Simulation summary

[DFT-r2SCAN] diamond-cubic germanium [Fd-3m, No. 227], substitutional Sb impurity complexed with a substitutional P impurity (SbGe–PGe), at the measured lattice, charge 0, atom: Ge with 1 P at 2.34 Å and 3 Ge at 2.45 to 2.46 Å, 2.3 Å from the defect: QTAIM atomic charge of Ge in the ground state = 0.16 e, Bader charge difference Δq of Ge (defective minus pristine crystal) = 0.16 e